AgAu2Sn intermetallic in F-43m (at the lattice parameters of AgCu2Sn) was studied in LDA, where its electronic DOS in a window of about ±0.2 eV centered on the Fermi energy equals 0.207 states/eV per atom and its Fermi velocity averaged over the Fermi surface equals 11.58 10⁵ m/s.